Computed values

r2SCAN+rVV10 gives the Pmmn Cu₃Sn (001)/R32 Ni₃Se₂ (101̄1) interface a work of separation (WoS) of 1.18 J/m², a shortest interatomic distance across the interface of 2.47 Å and a contact potential difference (CPD) of 0.00 eV.
r2SCAN+rVV10 predicts that the Pnma Ni₃B (011)/Pnma Sr₂Si (001) interface (remark: this method failed a lab check: work of separation) has a work of separation (WoS) of 2.66 J/m².